- Mn7Ni (I4/mmm): MACE-MPA-0 (machine-learned potential) (remark: not the ground state) volume 11.3 A^3/atom